Formula & Symmetry & System & Functional & Remark & Result \\
\hline
Cr1 Hf1 Pd6 & P4/mmm, No. 123 & - & r²SCAN & - & DOS within ~0.2 eV of E$_{F}$ 0.807 states/eV per atom; DOS spin polarization near E$_{F}$ 42.03 %; largest local magnetic moment (spin contribution) 3.605 Bohr magnetons \\
Sc3RuIr2Al3 & P-62m & -2.4% uniaxial strain along [0001] & vdW-DF3-opt1 & - & DOS within ~0.2 eV of E$_{F}$ 0.774 states/eV per atom; strain energy per atom 3.360 meV atom⁻¹; σ$_{uniaxial}$ (tensile > 0) -2.836 GPa \\
BaMgAu & P-62m & - & LDA & doubtful: the cells may differ in a second way, such as a distortion that only some of them made, so their differences needn't come from the stated change & DOS within ~0.2 eV of E$_{F}$ 0.770 states/eV per atom \\
N2 Se1 Sn2 & P6$_{3}$/mmc, No. 194 & - & HSE06 & - & DOS within ~0.2 eV of E$_{F}$ 0.079 states/eV per atom \\
Co2 Fe1 Mn1 Ni4 & Pmm2, No. 25 & -3% (001) biaxial strain & GGA-PBEsol & - & DOS within ~0.2 eV of E$_{F}$ 1.062 states/eV per atom; DOS spin polarization near E$_{F}$ -4.38 %; largest local magnetic moment (spin contribution) 2.920 Bohr magnetons; strain energy per atom 17.68 meV atom⁻¹; ⟨σ$_{∥}$⟩ (tension positive) -9.472 GPa \\
Cd1 Fe6 Ga1 & P4/mmm, No. 123 & with the lattice vectors of Fe$_{6}$GaIn & r²SCAN+SOC & - & DOS within ~0.2 eV of E$_{F}$ 0.645 states/eV per atom; largest local magnetic moment (spin contribution) 2.770 Bohr magnetons; maximum absolute m$_{orb}$ over all atomic sites 0.053 Bohr magnetons \\
Bi5 In1 Sr2 & Cmmm, No. 65 & +6.75% shear, axes [100] and [010] & r²SCAN+SOC & doubtful & DOS within ~0.2 eV of E$_{F}$ 0.558 states/eV per atom \\
Fe1 Ni1 Pt2 & P4/mmm, No. 123 & under biaxial strain of +1.5% in the (001) plane, other dimensions fixed & LDA & - & DOS within ~0.2 eV of E$_{F}$ 0.944 states/eV per atom; average electron speed at the Fermi level 2.984 10⁵ m/s; DOS spin polarization near E$_{F}$ -56.50 %; largest local magnetic moment (spin contribution) 3.105 Bohr magnetons \\
Al1 Ni4 Zr5 & P4/m, No. 83 & - & LDA (VWN) & - & DOS within ~0.2 eV of E$_{F}$ 0.720 states/eV per atom \\
Ag3BiSe4 & I-42m & +1.2% biaxial strain in the (001) plane & r²SCAN & - & DOS within ~0.2 eV of E$_{F}$ 0.517 states/eV per atom; strain energy per atom 0.698 meV atom⁻¹; ⟨σ$_{∥}$⟩ (tension positive) 0.308 GPa \\
Al4 Co1 Cu2 & C2/m, No. 12 & under biaxial strain of +3% in the (001) plane, other dimensions fixed & r²SCAN & - & DOS within ~0.2 eV of E$_{F}$ 0.502 states/eV per atom; strain energy per atom 21.01 meV atom⁻¹; ⟨σ$_{∥}$⟩ (tension positive) 7.730 GPa \\
MnCo2In3 & P4/mmm & - & GGA-PBEsol & - & DOS within ~0.2 eV of E$_{F}$ 0.598 states/eV per atom; DOS spin polarization near E$_{F}$ -20.94 %; Voigt–Reuss–Hill shear modulus 54.49 GPa; VRH-averaged elastic modulus E 142.1 GPa; elastic stiffness coefficient c$_{11}$ 178.6 GPa; elastic stiffness coefficient c$_{12}$ 81.93 GPa \\
Fe1 Hf1 Pd6 & P4/mmm, No. 123 & -0.8% (001) biaxial strain & rMS-RPBEl & - & DOS within ~0.2 eV of E$_{F}$ 0.468 states/eV per atom; DOS spin polarization near E$_{F}$ -14.25 %; largest local magnetic moment (spin contribution) 3.502 Bohr magnetons \\
Au1 Co1 In6 Ni1 Pd1 & Pm, No. 6 & under biaxial strain of +3% in the (001) plane, other dimensions fixed & LDA & - & DOS within ~0.2 eV of E$_{F}$ 0.396 states/eV per atom \\
Ag1 Cu3 Mo2 Nb2 & P4mm, No. 99 & -0.8% (001) biaxial strain & GGA-PBEsol & - & DOS within ~0.2 eV of E$_{F}$ 0.797 states/eV per atom; strain energy per atom 2.128 meV atom⁻¹; ⟨σ$_{∥}$⟩ (tension positive) -2.488 GPa \\
Ni1 V1 & P4/mmm, No. 123 & -0.5% [001] uniaxial strain & rSCAN & - & DOS within ~0.2 eV of E$_{F}$ 0.909 states/eV per atom; average electron speed at the Fermi level 3.743 10⁵ m/s \\